Simulation summary

Within PBEsol, lithium monoboride (space group P6_3/mmc, #194) (on the lattice of RhB) is found to have a density of electronic states g(E) within roughly 0.2 eV on either side of the Fermi level of 0.548 states/eV per atom and a Fermi velocity averaged over the Fermi surface of 5.480 10⁵ m/s.